| Crystal | Symmetry | Case | Theory | Remark | Result |
|---|---|---|---|---|---|
| ordered In0.625Ga0.375Sb | R3m | - | DFT (PBEsol) | - | volume 32.4 Å³ per atom |
| RuRhCdSn | F-43m | on the lattice of RuRhZnSn | hybrid DFT (HSE06) | - | lowest optical phonon at the zone centre (negative if imaginary) 204.5 cm⁻¹ |
| ScZrAl | I4mm | - | PET-OMat-S (machine-learned potential) | without LO-TO splitting | highest zone-center phonon frequency 286 cm⁻¹ |
| HgIn4As4Se | R3m | - | HISS | - | calculated smallest direct gap 0.668 eV; hole mass (harmonic mean over directions) 0.114 m_e |
| ordered In0.75Ga0.25As | P-4m2 | - | PET-OMAD-S (machine-learned potential) | - | volume 26.8 Å³ per atom |
| HfZrCoNi | Amm2 | - | PBEsol+DMFT | - | largest lasting moment of a d shell in the paramagnet 0.109 μB; largest instantaneous moment of a d shell 1.429 μB; mass enhancement of the quasiparticles 1.120 |
| AlN | F-43m | -1% uniaxial strain along [111] | MEAM (force field) | - | energy relative to the unstrained cell 0.840 meV/atom; uniaxial stress, positive in tension -2.573 GPa |
| Ba2BiNbO6 | C2/m | - | MACE-MPA-0+D3(BJ) (machine-learned potential) | - | volume 16.1 Å³ per atom |
| Ba2Zn2Al | Immm | on the lattice of Sr2Zn2Al | hybrid DFT (HSE06) | - | density of states within about 0.2 eV of the Fermi level 0.630 states/eV per atom |
| orthorhombic NiGe | Pnma | +1% uniaxial strain along [001] | PET-OMAD-S (machine-learned potential) | - | energy relative to the unstrained cell 0.439 meV/atom; uniaxial stress, positive in tension 1.043 GPa |
| Tl2PdF3Br | Amm2 | - | SevenNet-l3i5 (machine-learned potential) | - | volume 24.0 Å³ per atom |
| MgPbSn2Te4 | P2/m | - | PET-OMAD-S (machine-learned potential) | without LO-TO splitting | highest zone-center phonon frequency 167 cm⁻¹ |
| YAu5 | P4/mmm | - | vdW-DF | - | volume 20.7 Å³ per atom |
| Pd4Ga | Cmmm | - | PET-OMat-S (machine-learned potential) | - | formation energy -0.31 eV per atom |
| TiMoGeC3 | P3m1 | - | hybrid DFT (HSE06) | - | volume 12.5 Å³ per atom |
| ordered Ge0.5SiSn0.5PbC2 | P1 | -1% uniaxial strain along [001] | hybrid DFT (HSE06) | - | lattice constant a 5.095 Å; lattice constant b 6.043 Å; lattice constant c 6.123 Å; density 7.421 g/cm³; mean distance to the nearest neighbour 2.043 Å; shortest distance from Sn to its first shell of neighbours 2.182 Å |
| CoPtGe | F-43m | - | DFT (r2SCAN) | - | density of states within about 0.2 eV of the Fermi level 0.501 states/eV per atom; mean Fermi velocity 5.806 10⁵ m/s |
| CaRhP | P63/mmc | - | hybrid DFT (HSE06) | - | volume 19.4 Å³ per atom |
| ScAgHfS4 | Imma | - | PET-OMAD-S (machine-learned potential) | - | shear modulus (Hill average) 23.47 GPa; Young's modulus (Hill average) 63.89 GPa; Poisson's ratio (Hill average) 0.361; longitudinal speed of sound in a polycrystal 4.573 km/s; transverse speed of sound in a polycrystal 2.132 km/s; elastic Debye temperature 258.6 K |
| YPd | Cmcm | - | DFT (PBEsol) | - | lowest optical phonon at the zone centre (negative if imaginary) 93.61 cm⁻¹ |
| LaTe2 | C2/m | - | DD-RSH-CAM | - | calculated smallest direct gap 1.319 eV |
| CoPd3 | Pm-3m | - | DFT (PBEsol) | - | volume 13.7 Å³ per atom |
| HfTa3Si2 | Fmm2 | - | DFT (r2SCAN) | - | formation energy -0.64 eV per atom |
| LaCo2B2 | Fddd | on the lattice of YCo2B2 | DFT (PBEsol) | - | density of states within about 0.2 eV of the Fermi level 0.425 states/eV per atom |
| Zn3In2Te2 | R-3m | - | vdW-DF3-opt1 | - | density of states within about 0.2 eV of the Fermi level 0.513 states/eV per atom |
| BaCu4As2 | Cmmm | -1.2% biaxial strain in the (100) plane | r2SCAN+SOC | - | calculated band gap 0.00 eV |
| La6Sb2Bi3As | C2 | - | DFT (r2SCAN) | - | formation energy -1.46 eV per atom |
| Zr2Co | I4/mcm | - | PET-OMat-S (machine-learned potential) | - | lowest optical phonon at the zone centre (negative if imaginary) 97.03 cm⁻¹ |
| CaSnP2O8 | C2/m | - | DFT (PBEsol) | without LO-TO splitting | highest zone-center phonon frequency 1191 cm⁻¹ |
| ordered Na0.5Li1.5Se | P-4m2 | - | DFT (PBEsol) | - | volume 19.8 Å³ per atom |
| ordered Rb2S0.5Se0.5 | P4/mmm | +1% biaxial strain in the (001) plane | DFT (r2SCAN) | - | volume 41.7 Å³ per atom |
| PdSn | P63/mmc | - | HISS | without LO-TO splitting | highest zone-center phonon frequency 222 cm⁻¹ |